DFT results

Q: What does r²SCAN give for monoclinic ordered Ba0.5Sr0.5O4 (space group C2, monoclinic)?
A: The mean separation ⟨d⟩ between barium and its 14 closest neighbors is 2.879 Å and the mean separation ⟨d⟩ between strontium and its 14 closest neighbors is 2.836 Å.